Computed values

Formula  Symmetry  System  Theory  Remark  Result
rhombohedral LaFClI  R3m  under biaxial strain of +1.5% in the (0001) plane  PBEsol+D3  -  energy relative to the unstrained cell 4.737 meV/atom; mean in-plane stress, positive in tension 1.928 GPa
L12 Ni<sub>3</sub>Si  -  under +6.75% shear between [110] and [001]  MACE-MPA-0 (machine-learned potential)  -  energy relative to the unstrained cell 20.04 meV/atom; shear stress 8.771 GPa
wurtzite ZnTe  P6<sub>3</sub>mc  under biaxial strain of -1.2% in the (0001) plane  LDA  -  energy relative to the unstrained cell 2.971 meV/atom; mean in-plane stress, positive in tension -1.485 GPa
rhombohedral Ga<sub>2</sub>TeSe  R3m  under biaxial strain of +1.5% in the (0001) plane  rev-vdW-DF2  -  energy relative to the unstrained cell 2.859 meV/atom; mean in-plane stress, positive in tension 1.232 GPa
cubic CaZrF<sub>6</sub>  Fm-3m  under biaxial strain of +1.6% in the (001) plane  PBEsol  -  energy relative to the unstrained cell 4.688 meV/atom; mean in-plane stress, positive in tension 2.303 GPa
orthorhombic Sn<sub>5</sub>Ge<sub>2</sub>Si<sub>3</sub>  Imm2  under biaxial strain of -2.4% in the (100) plane  GFN1-xTB (tight binding)  -  energy relative to the unstrained cell 5.935 meV/atom; mean in-plane stress, positive in tension -1.391 GPa
TiSi2-type RuAl<sub>2</sub>  -  uniaxial [010] strain of -0.75%  PBEsol  -  energy relative to the unstrained cell 0.798 meV/atom; uniaxial stress, positive in tension -2.394 GPa
monoclinic Hf<sub>2</sub>SnS<sub>4</sub>TeSe  Cm  under +2.25% shear between [100] and [010]  rVV10  doubtful  energy relative to the unstrained cell 0.402 meV/atom
monoclinic Al<sub>8</sub>P<sub>5</sub>Sb<sub>3</sub>  Pm  +2.25% biaxial strain in (010), no Poisson relaxation  r2SCAN  -  energy relative to the unstrained cell 12.86 meV/atom; mean in-plane stress, positive in tension 3.721 GPa
NiAs-type MgTe  P63/mmc  +1.5% biaxial strain in the (11-20) plane  LDA  -  energy relative to the unstrained cell 3.282 meV/atom; mean in-plane stress, positive in tension 1.368 GPa
trigonal Sn<sub>2</sub>Ge<sub>7</sub>Si<sub>3</sub>  P3m1  under +1.5% shear between [1-100] and [11-20]  SG4  -  energy relative to the unstrained cell 0.588 meV/atom; shear stress 0.524 GPa
orthorhombic CoPS  Pmn2<sub>1</sub>  +2% uniaxial deformation along [100], cell otherwise fixed  r2SCAN  -  energy relative to the unstrained cell 4.841 meV/atom; uniaxial stress, positive in tension 5.667 GPa
hexagonal diamond Si  P6<sub>3</sub>/mmc  under biaxial strain of +0.75% in the (0001) plane  SCC-DFTB (tight binding)  -  energy relative to the unstrained cell 1.592 meV/atom; mean in-plane stress, positive in tension 1.652 GPa
tetragonal Li<sub>2</sub>LaAlO<sub>4</sub>  I-42m  under biaxial strain of +1.6% in the (110) plane  r²SCAN+D3(BJ)  -  energy relative to the unstrained cell 3.232 meV/atom; mean in-plane stress, positive in tension 2.830 GPa
trigonal Mg<sub>2</sub>CdHgTe<sub>4</sub>  P3m1  under biaxial strain of -1% in the (0001) plane  SevenNet-l3i5+D3(BJ) (machine-learned potential)  -  energy relative to the unstrained cell 1.268 meV/atom; mean in-plane stress, positive in tension -0.598 GPa
rhombohedral In<sub>4</sub>As<sub>3</sub>Sb  R3m  under biaxial strain of -1% in the (0001) plane  N12  -  energy relative to the unstrained cell 2.077 meV/atom; mean in-plane stress, positive in tension -1.094 GPa
rhombohedral Rb<sub>3</sub>WO<sub>3</sub>F<sub>3</sub>  R3  under +4.5% shear between [1-100] and [11-20]  PET-MAD-S 1.6 (machine-learned potential)  -  energy relative to the unstrained cell 1.236 meV/atom; shear stress 0.491 GPa
cubic TiRuAl<sub>2</sub>  F-43m  under biaxial strain of +2.4% in the (001) plane  PET-MAD-S 1.6 (machine-learned potential)  -  energy relative to the unstrained cell 7.044 meV/atom; mean in-plane stress, positive in tension 3.588 GPa
orthorhombic BaZnO<sub>2</sub>  Cmcm  under biaxial strain of -1% in the (010) plane  PET-OMAD-S+D3(BJ) (machine-learned potential)  -  energy relative to the unstrained cell 1.727 meV/atom; mean in-plane stress, positive in tension -1.870 GPa
monoclinic CsKAgSb  P2<sub>1</sub>/m  -3.6% biaxial strain in (001), no Poisson relaxation  MACE-MPA-0 (machine-learned potential)  -  energy relative to the unstrained cell 11.65 meV/atom; mean in-plane stress, positive in tension -1.389 GPa
Ni3In  P63/mmc  +1.5% biaxial strain in the (11-20) plane  PET-OMat-S (machine-learned potential)  -  energy relative to the unstrained cell 4.359 meV/atom; mean in-plane stress, positive in tension 3.527 GPa
orthorhombic Y<sub>2</sub>Ir<sub>2</sub>In  Immm  under biaxial strain of +3% in the (100) plane  PET-OMAD-S (machine-learned potential)  -  energy relative to the unstrained cell 15.43 meV/atom; mean in-plane stress, positive in tension 3.776 GPa
D022 VPt<sub>3</sub>  I4/mmm  +1.5% uniaxial deformation along [110], cell otherwise fixed  MEAM (force field)  -  energy relative to the unstrained cell 4.564 meV/atom; uniaxial stress, positive in tension 6.948 GPa
orthorhombic Ba<sub>2</sub>WO<sub>5</sub>  Pnma  uniaxial [001] strain of +1%  PET-MAD-S 1.6 (machine-learned potential)  -  energy relative to the unstrained cell 0.562 meV/atom; uniaxial stress, positive in tension 1.156 GPa